Computed values

## Zn_Al near the a-Al2O3/a-InGaZnO4 interface, 2.0 Å into the amorphous Al2O3 from interface 2, at a site bonded to 4 O
TASK results
remark: one site in one model; shallow levels aren't counted
most stable defect charge state with the Fermi energy at the amorphous InGaZnO4 valence-band edge: 0.00 e
most stable charge state when EF lies at the CBM of a-InGaZnO4: -1 e

## Zn_Si near the a-SiO2/a-InGaZnO4 interface, 2.1 Å into the amorphous SiO2 from interface 2, at a site bonded to 4 O
r2SCAN results
remark: one site in one model; shallow levels aren't counted; includes a wider rearrangement of the stack
most stable defect charge state with the Fermi energy at the amorphous InGaZnO4 valence-band edge: 0.00 e
most stable charge state when EF lies at the CBM of a-InGaZnO4: -2 e

## C_O + H near the interface of amorphous HfO2 on amorphous InGaZnO4, 6.7 Å into the amorphous InGaZnO4 from interface 1
HSE06 results
remark: one site in one model; shallow levels aren't counted; the passivant doesn't stay bonded at the defect; a nearby site is lower; a lower state of another sort isn't counted; includes a wider rearrangement of the stack
most stable defect charge state with the Fermi energy at the amorphous InGaZnO4 valence-band edge: 7 e
most stable charge state when EF lies at the CBM of a-InGaZnO4: -1 e